| Compound | Method | Remark | Bond length r(Ru–Cl) (reactant 1, reacting bond) [Å] | Mayer bond order (MBO) of the reactive Ru–Cl bond in the first reactant | Hirshfeld stockholder charge of the first reactant's ruthenium atom [e] |
|---|---|---|---|---|---|
| exchange reaction RuCl4(g) + AlI3(g) → RuCl3I(g) + AlClI2(g) | ωB97X-D3(BJ) | a ground state's spin is unsure | 2.16 | 1.10 | 0.51 |